La3NbSi6O18 [P1, no. 1] | DFT-r2SCAN | ρ: 4.12 g/cm3 | cohesive energy per atom: 6.64 eV/atom